r2SCAN shifted to the HSE06 gap predicts that rhombohedral Pd2CaSr7O12 (R32, rhombohedral) has a zero-frequency electronic refractive index of 2.10, a high-frequency dielectric constant of 4.41, a refractive index at 589 nm of 2.18, a birefringence in the long-wavelength limit of 0.042, a Δn at 589 nm of 0.048 and a V-number of 17. DFT-r2SCAN predicts that RhGaSn3 (C2/m) has an ε2^inter(3 eV) of 19 and an ε2^inter(5 eV) of 7.2.